Computed values

* Sr$_4$Au (P2/m): GGA-PBEsol density of states within about 0.4 eV of the Fermi level 1.022 states/eV per atom, highest zone-centre vibration of the computed cell 121.3 cm⁻¹
* rock-salt AlSb (Fm-3m): rev-vdW-DF2 density of states within about 0.4 eV of the Fermi level 0.512 states/eV per atom, highest zone-centre vibration of the computed cell 202.3 cm⁻¹
* Pt3Ag2 (C2/m): HSE06 density of states within about 0.4 eV of the Fermi level 0.520 states/eV per atom
* PbGe$_3$Si$_8$ (P3m1): TASK density of states within about 0.4 eV of the Fermi level 0.065 states/eV per atom
* HfZr$_3$Ti$_2$N$_6$ (P-3m1): LDA density of states within about 0.4 eV of the Fermi level 0.369 states/eV per atom
* WGe$_5$C$_6$ (C222): GFN1-xTB (tight binding) density of states within about 0.4 eV of the Fermi level 0.365 states/eV per atom, shear modulus (Hill average) 83.04 GPa, Young's modulus (Hill average) 211.2 GPa, Poisson's ratio (Hill average) 0.272, longitudinal speed of sound in a polycrystal 6.317 km/s, transverse speed of sound in a polycrystal 3.536 km/s
* L12 ZrPt3 (Pm-3m): LDA density of states within about 0.4 eV of the Fermi level 0.269 states/eV per atom
* ordered TaSnS$_{3.5}$Se$_{0.5}$ (P3m1), uniaxial [11-20] strain of +1.5%, laterally clamped: r2SCAN+D3(BJ) density of states within about 0.4 eV of the Fermi level 0.314 states/eV per atom, energy relative to the unstrained cell 2.272 meV/atom, uniaxial stress, positive in tension 2.180 GPa
* TiNb$_2$Ni$_3$ (P4/mmm): HSE12s (remark: doubtful: it relaxed to a cell whose proportions differ from the given one's by over 8%) density of states within about 0.4 eV of the Fermi level 0.661 states/eV per atom
* In$_2$Ga$_3$Ge (Pm): GGA-PBEsol density of states within about 0.4 eV of the Fermi level 0.403 states/eV per atom
* CsCl-type ScRu: revTPSS density of states within about 0.4 eV of the Fermi level 0.915 states/eV per atom
* YHfB$_4$ (P6/mmm), m/n superlattice, m = 1, n = 1: rMS-RPBEl density of states within about 0.4 eV of the Fermi level 0.222 states/eV per atom
* Zr3O2S (P63/mmc): r²SCAN density of states within about 0.4 eV of the Fermi level 0.481 states/eV per atom
* La$_6$InAgZn$_4$ (I4/mmm), uniaxial [001] strain of +2.4%, laterally clamped: r²SCAN density of states within about 0.4 eV of the Fermi level 0.934 states/eV per atom, energy relative to the unstrained cell 3.300 meV/atom, uniaxial stress, positive in tension 1.517 GPa
* MgTaN2 (R-3m): LDA density of states within about 0.4 eV of the Fermi level 0.278 states/eV per atom
* TaNbMo (I4/mmm): HSE06 density of states within about 0.4 eV of the Fermi level 0.780 states/eV per atom, highest zone-centre vibration of the computed cell 248.9 cm⁻¹, energy of mixing from TaMo2 and TaNb2 in the P4/mmm structure 18.55 meV/atom